DFT results

## Ga DB backed by three As atoms near the In0.5Ga0.5As(110)/Al2O3 interface, 0.8 Å into the In0.5Ga0.5As from interface 2, the lower (110) face of In0.5Ga0.5As against Al2O3, total charge 0, reaction: Ga• + HF → Ga-F + H
LC-ωPBE results
remark: one path at one site in one model; not checked against measurements
ΔE(∞), reactants and products each at infinite separation: 0.35 eV

## a Si dangling bond (backed by two Ge and one O) near the interface of HfO2/SiO2 on Si0.75Ge0.25(001) strained to Si, 0.4 Å into the Si0.75Ge0.25 from interface 4, the lower (001) face of Si0.75Ge0.25 against SiO2, total charge 0, reaction: Si-H + HCl → Si-Cl + H2
RPBE results
remark: one path at one site in one model; not checked against measurements
ΔE(∞), reactants and products each at infinite separation: -0.50 eV

## Ge DB backed by three Ge atoms near the Ge(001)/Al2O3 interface, 0.6 Å into the Ge from interface 2, the lower (001) face of Ge against Al2O3, total charge 0, reaction: Ge• + H2 → Ge-H + H
HISS results
remark: one path at one site in one model; an end point may not be fully relaxed; not checked against measurements
ΔE(∞), reactants and products each at infinite separation: 1.43 eV

## Ge DB backed by three Ge atoms near the Ge(111)/GeO2 interface, 1.0 Å into the Ge from interface 1, total charge 0, reaction: Ge• + H2 → Ge-H + H
r²SCAN results
remark: one path at one site in one model; may include a change elsewhere in the stack; not checked against measurements
ΔE(∞), reactants and products each at infinite separation: 1.59 eV

## SiO2 on Si0.5Ge0.5(001) coherently strained to Si, Si dangling bond (backed by two Si and one Ge, a centre of the Pb family) near the interface, 0.9 Å into the Si0.5Ge0.5 from interface 1, total charge 0, reaction: Si• + HF → Si-F + H
HISS results
remark: one path at one site in one model; an end point may not be fully relaxed; not checked against measurements
ΔE(∞), reactants and products each at infinite separation: 0.22 eV

## threefold-coordinated Si atom bonded to two Si and one O, close to the Al2O3/Si(001) interface, 0.6 Å into the Si from interface 2, the lower (001) face of Si against Al2O3, total charge 0, reaction: Si• + H2 → Si-H + H
r2SCAN+rVV10 results
remark: one path at one site in one model; the same calculation in HSE06 missed its lab check
ΔE(∞), reactants and products each at infinite separation: 1.13 eV

## threefold-coordinated Si atom bonded to two Si and one O, close to the HfSiO4/Si(001) interface, 0.7 Å into the Si from interface 1, the upper (001) face of Si against HfSiO4, total charge 0, reaction: Si• + HCl → Si-Cl + H
RPBE results
remark: one path at one site in one model; not checked against measurements
ΔE(∞), reactants and products each at infinite separation: 1.25 eV

## a Si dangling bond (backed by two O and one Si) near the interface of SiO2 on Si(110), 1.4 Å into the amorphous SiO2 from interface 1, total charge 0, reaction: Si• + H2 → Si-H + H
r²SCAN results
remark: one path at one site in one model; the same calculation in HSE06 missed its lab check
ΔE(∞), reactants and products each at infinite separation: 0.84 eV

## Ga dangling bond back-bonded to three N atoms near the interface of Si3N4 on the polar faces of GaN, 0.6 Å into the GaN from interface 1, the Ga face, (0001), of GaN against Si3N4, total charge 0, reaction: Ga• + HF → Ga-F + H
r²SCAN results
remark: one path at one site in one model; an end point may not be fully relaxed; not checked against measurements
ΔE(∞), reactants and products each at infinite separation: 0.21 eV

## a Ga dangling bond (backed by two As and one O) near the interface of Al2O3 on Ga-terminated GaAs(001), 0.5 Å into the GaAs from interface 2, the lower cation-terminated (001) face of GaAs against Al2O3, total charge 0, reaction: Ga• + H2 → Ga-H + H
LC-ωPBE results
remark: one path at one site in one model; not checked against measurements
ΔE(∞), reactants and products each at infinite separation: 1.07 eV

## SiO2 on Si0.75Ge0.25(110) coherently strained to Si, Si dangling bond (backed by three Si, a centre of the Pb family) near the interface, 0.7 Å into the Si0.75Ge0.25 from interface 2, total charge 0, reaction: Si• + H2 → Si-H + H
RPBE results
remark: one path at one site in one model; the same calculation in HSE06 missed its lab check
ΔE(∞), reactants and products each at infinite separation: 1.44 eV